Computed values

Crystal  Case  Theory  Remark  As Bader charge q (ground state) [e]  Change in As Bader charge relative to the perfect crystal [e]
zinc-blende gallium monoarsenide  Ga-site P (P_Ga), charge 0, atom: As with 1 P at 2.35 Å and 3 Ga at 2.48 to 2.50 Å, 2.4 Å from the defect  r²SCAN  metastable, as the same atoms form a lower defect  -0.41  0.26